DFT results

With r2SCAN meta-GGA, we obtain for Ca₃Pd₉GeB₂ (P3̄m1) a number of electrons in occupied 2p states per B atom of 2.5 and a boron 2p band centre (filled states only, Fermi level at zero) of -4.44 eV.